With DD-r²SCANH with spin-orbit coupling, we obtain for PbTi₂O₆ (space group Pbcn, orthorhombic) an E_g^dir − E_g (DD-r2SCANH) of 0.09 eV.